Computed values

pristine monoclinic HfO2(-111), I atom (bonded to Hf) of intact adsorbed HfI4, surface coverage 0.76 nm⁻² | PBEsol ΔSCF on r²SCAN+rVV10 geometries (remark: its lab check passed, but had no case like this) | core-level I 3d5/2 binding energy (from the vacuum level of the adsorbate-free surface, calibrated to one measured line) 624.18 eV
α-cristobalite SiO2(101) with 4.9 single silanols per nm², I atom (in I2Sb; bonded to Sb; one of 2 alike) of the adsorbed product of the step O-H* + SbI3 → O-SbI2* + HI, coverage 0.61 per nm² | r²SCAN ΔSCF on r²SCAN+rVV10 geometries (remark: its lab check passed, but had no case like this; the product may have lower forms; less sure, as electrons probably drifted into a level that the hole pulls down) | core-level I 3d5/2 binding energy (from the vacuum level of the adsorbate-free surface, calibrated to one measured line) 625.42 eV